Calculated properties

We ran DFT-r2SCAN on Ag1 Mg2 Zn3 (R-3m) and found that its real part of the dielectric constant at a wavelength of 633 nm is -21 and its dielectric loss factor ε″ at 633 nm wavelength is 29.
We ran DFT-r2SCAN on As2 Cr2 Sr1 (I4/mmm) and found that its modulus of the chromium nuclear quadrupole coupling e²Qq/h is 7.71 MHz, its frequency of the uppermost Cr NQR line is 3.86 MHz, its electric field gradient (EFG) V_zz at arsenic nuclei is 6.92 ×10²¹ V/m², its asymmetry parameter η of the As EFG tensor is 0.00, its modulus of the arsenic nuclear quadrupole coupling e²Qq/h is 52.1 MHz and its frequency of the uppermost As NQR line is 26.0 MHz.
We ran DFT-r2SCAN on AgAu4 (Immm) and found that its reflectivity for light of wavelength 450 nm is 42 %, its reflectivity for light of wavelength 550 nm is 66 %, its reflectivity for light of wavelength 633 nm is 93 % and its reflectivity for light of wavelength 650 nm is 93 %.
We ran DFT-r2SCAN on Fe2 Ge2 Sr1 (C2/m) and found that its N(E_F) is 0.38 per eV per atom.